Simulation summary

With DFT-r2SCAN, we obtain for Cs4NNaPbS3 (P-1) a crystallographic density Dx of 3.58 g/cc, an energy above the convex hull of competing phases of 82 meV per atom and an atomisation energy per atom of 2.99 eV per atom. With DFT-r2SCAN, we obtain for Cu3GaO6 (Pnma) a formation energy from the elements of -0.95 eV per atom.